We ran vdW-DF-cx on a sheet of 1T-TaS2 (space group P-3m1) (1 layer) (remark: doubtful: it includes the strain energy of another functional's geometry) and found that its enthalpy of formation is -1.15 eV atom⁻¹.

When the (100) tetragonal Ge2Mn2Yb surface (space group I4/mmm) (thickness t = 5.8 Å) is calculated with HISS, the magnetization M is 1.43 Bohr magnetons per atom.